Simulation summary

crystal	symmetry	functional	result
RbZnI3	Cmc21	r2SCAN+rVV10	first-neighbor distance r(Zn–I) 2.58 Å; first-neighbor distance r(Rb–I) 3.84 Å
Hf2Zr2Ti3	C2/m	r2SCAN	first-neighbor distance r(Zr–Ti) 2.80 Å; first-neighbor distance r(Hf–Ti) 2.88 Å
FePt3Zn	C2/c	r2SCAN	first-neighbor distance r(Fe–Pt) 2.59 Å; first-neighbor distance r(Pt–Zn) 2.62 Å
cubic La6Zn23Ge	Fm-3m, no. 225	r2SCAN	distance between nearest zinc atoms 2.69 Å; first-neighbor distance r(La–Ge) 2.95 Å
Cs3NdSb2O6	P-3m1	r2SCAN	first-neighbor distance r(Sb–O) 1.94 Å; first-neighbor distance r(Nd–O) 2.39 Å; first-neighbor distance r(Cs–O) 3.18 Å
monoclinic MgCr3O(PO4)3	P21/m, no. 11	r2SCAN+U	first-neighbor distance r(P–O) 1.50 Å; first-neighbor distance r(Cr–O) 1.89 Å; first-neighbor distance r(Mg–O) 2.03 Å
tetragonal TaFe4	I4/m, no. 87	r2SCAN	distance between nearest iron atoms 2.49 Å; first-neighbor distance r(Ta–Fe) 2.61 Å
monoclinic C9H14N2O2	P21, no. 4	r2SCAN+rVV10	first-neighbor distance r(H–N) 1.03 Å; first-neighbor distance r(C–H) 1.09 Å; first-neighbor distance r(C–O) 1.23 Å; first-neighbor distance r(C–N) 1.33 Å
tetragonal Sc5RhIr4	P4/mmm, no. 123	r2SCAN	first-neighbor distance r(Sc–Ir) 2.78 Å; first-neighbor distance r(Sc–Rh) 2.78 Å
CaLa15Y4	P4/mmm	r2SCAN	first-neighbor distance r(La–Y) 3.73 Å; distance between nearest lanthanum atoms 3.75 Å; first-neighbor distance r(Ca–La) 3.77 Å
monoclinic C14H14CdN6O3S2	C2/c, no. 15	r2SCAN+rVV10	first-neighbor distance r(O–H) 0.97 Å; first-neighbor distance r(N–H) 1.01 Å; first-neighbor distance r(C–H) 1.08 Å; first-neighbor distance r(C–N) 1.17 Å; first-neighbor distance r(C–O) 1.24 Å; distance between nearest carbon atoms 1.38 Å
monoclinic La3Au2As4	C2/m, no. 12	r2SCAN+rVV10	first-neighbor distance r(Au–As) 2.56 Å; first-neighbor distance r(La–As) 2.99 Å
hexagonal YCdZn	P-62m, no. 189	r2SCAN	first-neighbor distance r(Cd–Zn) 2.77 Å; first-neighbor distance r(Y–Zn) 3.03 Å
monoclinic Sc2RhGa2	C2/m, no. 12	r2SCAN	first-neighbor distance r(Rh–Ga) 2.44 Å; distance between nearest gallium atoms 2.55 Å; first-neighbor distance r(Sc–Rh) 2.81 Å; first-neighbor distance r(Sc–Ga) 2.83 Å
orthorhombic Sc4PdTe	Pnma, no. 62	r2SCAN	first-neighbor distance r(Sc–Pd) 2.70 Å; first-neighbor distance r(Sc–Te) 2.96 Å
tetragonal La5RuTe4	I4/m, no. 87	r2SCAN+rVV10	first-neighbor distance r(La–Ru) 2.75 Å; first-neighbor distance r(La–Te) 3.21 Å
K3La2AcSe6	C2/m	r2SCAN+rVV10	first-neighbor distance r(La–Se) 3.03 Å; first-neighbor distance r(Ac–Se) 3.10 Å; first-neighbor distance r(K–Se) 3.30 Å
Rb2Mn(SO4)F3	P21/c	r2SCAN+U	first-neighbor distance r(S–O) 1.46 Å; first-neighbor distance r(Mn–F) 1.82 Å; first-neighbor distance r(Rb–F) 2.83 Å; first-neighbor distance r(Rb–O) 2.84 Å
monoclinic Ca6CuIn3	P21/m, no. 11	r2SCAN	first-neighbor distance r(Ca–Cu) 2.97 Å; first-neighbor distance r(Ca–In) 3.16 Å; distance between nearest indium atoms 3.22 Å
La2AuZn3	Pmm2	r2SCAN	distance between nearest zinc atoms 2.60 Å; first-neighbor distance r(Au–Zn) 2.70 Å; first-neighbor distance r(La–Zn) 3.21 Å; first-neighbor distance r(La–Au) 3.23 Å
Ba3Hf2O5S2	I4/mmm	r2SCAN	first-neighbor distance r(Hf–O) 2.05 Å; first-neighbor distance r(Hf–S) 2.62 Å; first-neighbor distance r(Ba–O) 2.94 Å
monoclinic CsTlBeBr4	P21/m, no. 11	r2SCAN+rVV10	first-neighbor distance r(Be–Br) 2.18 Å; first-neighbor distance r(Tl–Br) 3.27 Å; first-neighbor distance r(Cs–Br) 3.58 Å
hexagonal Ca3PtGa3Ge2	P-62m, no. 189	r2SCAN	first-neighbor distance r(Pt–Ga) 2.70 Å; first-neighbor distance r(Ga–Ge) 2.74 Å; first-neighbor distance r(Ca–Pt) 2.94 Å
Sc11Sb3O24	P1	r2SCAN	first-neighbor distance r(Sb–O) 1.94 Å; first-neighbor distance r(Sc–O) 2.00 Å
orthorhombic Y2Mg2In	Cmmm, no. 65	r2SCAN	distance between nearest magnesium atoms 2.89 Å; first-neighbor distance r(Mg–In) 3.06 Å; first-neighbor distance r(Y–Mg) 3.32 Å
orthorhombic Mg2Pd5Pt	Pbam, no. 55	r2SCAN	first-neighbor distance r(Pd–Pt) 2.76 Å; first-neighbor distance r(Mg–Pd) 2.77 Å
monoclinic RbAgHgSe2	C2/m, no. 12	r2SCAN+rVV10	first-neighbor distance r(Hg–Se) 2.57 Å; first-neighbor distance r(Ag–Se) 2.63 Å; first-neighbor distance r(Rb–Se) 3.38 Å
orthorhombic BiFeO4	Cmmm, no. 65	r2SCAN+U	first-neighbor distance r(Fe–O) 2.01 Å; first-neighbor distance r(Bi–O) 2.08 Å
starovaite (KCu5V3O13)	-	r2SCAN+U	first-neighbor distance r(V–O) 1.66 Å; first-neighbor distance r(Cu–O) 1.89 Å; first-neighbor distance r(K–O) 2.76 Å
tetragonal KSr2Ta3O10	P4/mmm, no. 123	r2SCAN	first-neighbor distance r(Ta–O) 1.77 Å; first-neighbor distance r(Sr–O) 2.61 Å; first-neighbor distance r(K–O) 3.13 Å
Hf2FeIr	P4/mmm	r2SCAN	first-neighbor distance r(Hf–Fe) 2.74 Å; first-neighbor distance r(Hf–Ir) 2.82 Å
Sr3Ni4Zn4	I-43m	r2SCAN	first-neighbor distance r(Ni–Zn) 2.42 Å; first-neighbor distance r(Sr–Zn) 3.10 Å